Simulation summary

Within vdW-DF2, Ta(NtBu)(NEt2)3 adsorbed on bare Ru(0001) (adsorbed without dissociation, 0.63/nm²) is found to have a shortest bond from adsorbate Ta to surface Ru of 2.61 Å.